ZnInGaO4 (R3m), Mn on Zn's site, ordered model, charge +3, 2 unpaired electrons, no free-carrier scattering, 1e20 defects/cm³, averaged over directions by HSE06 (partly with r²SCAN force constants) + T-matrix and Boltzmann transport (remark: the same calculation in r2SCAN missed its lab check on dopants that give free carriers; leaves out scattering by the defect's spin or reorientation; the real, disordered material conducts heat much less well) => lattice thermal conductivity at 300 K (with only the defect's mass change) 24.5 W/(m K)